compound	space group	case	method	remark	result
Cu2Al3	I4/mmm	-	LDA	doubtful: it includes the strain energy of another functional's geometry	energy of formation -0.14 eV per atom
InTe (indium monotelluride)	#187	two-dimensional crystal, 3-layer stack	LDA	-	electron affinity 4.41 eV
InGaAl3As5	#44	(100) slab, 4.1 Å slab	PBEsol	-	electron affinity 3.76 eV
AgInCuSn	#31	(100) slab, 4.1 Å slab	r2SCAN+rVV10	doubtful: it includes the strain energy of another functional's geometry	surface energy 0.86 J/m²